| Crystal | Symmetry | System | Functional | Remark | Result |
|---|---|---|---|---|---|
| CuGeSbSe (0001) | R3m | - | BEEF-vdW, on RPBE's structures | - | COOH adsorption energy (BEEF-vdW) 0.36 eV; BEEF-vdW adsorption energy of COOH relative to that of HCOO 0.60 eV; HCOO adsorption energy (BEEF-vdW) -0.24 eV |
| CuGeAsTe (0001) | R3m | - | BEEF-vdW, on RPBE's structures | - | COOH adsorption energy (BEEF-vdW) -0.15 eV; BEEF-vdW adsorption energy of COOH relative to that of HCOO 0.58 eV; HCOO adsorption energy (BEEF-vdW) -0.72 eV |
| Sr4Ag3In | Pmm2 | (001) surface | BEEF-vdW, on RPBE's structures | - | COOH adsorption energy (BEEF-vdW) -1.58 eV; BEEF-vdW adsorption energy of COOH relative to that of HCOO 1.78 eV; HCOO adsorption energy (BEEF-vdW) -3.36 eV |
| Li2CdIn | F-43m | (111) surface | BEEF-vdW, on RPBE's structures | - | COOH adsorption energy (BEEF-vdW) -1.38 eV; BEEF-vdW adsorption energy of COOH relative to that of HCOO 1.50 eV; HCOO adsorption energy (BEEF-vdW) -2.88 eV |
| InCdAu2 (110) | Pm | - | BEEF-vdW, on RPBE's structures | relaxed again into space group Amm2, with a volume 8% larger than its try's | COOH adsorption energy (BEEF-vdW) -0.05 eV; BEEF-vdW adsorption energy of COOH relative to that of HCOO 0.89 eV; HCOO adsorption energy (BEEF-vdW) -0.94 eV |
| CuGeAsSe | R3m | (0001) surface | BEEF-vdW, on RPBE's structures | - | COOH adsorption energy (BEEF-vdW) 0.10 eV; BEEF-vdW adsorption energy of COOH relative to that of HCOO 0.70 eV; HCOO adsorption energy (BEEF-vdW) -0.59 eV |
| InCu2Ca (100) | Pmma | slab: large | BEEF-vdW, on RPBE's structures | - | COOH adsorption energy (BEEF-vdW) -1.55 eV; HCOO adsorption energy (BEEF-vdW) -2.98 eV; BEEF-vdW adsorption energy of COOH relative to that of HCOO 1.43 eV |
| fluorite-type In2Au (111) | - | slab: large | BEEF-vdW, on RPBE's structures | relaxed again to a volume 10% larger than its try's | COOH adsorption energy (BEEF-vdW) -0.12 eV; HCOO adsorption energy (BEEF-vdW) -1.11 eV; BEEF-vdW adsorption energy of COOH relative to that of HCOO 0.99 eV |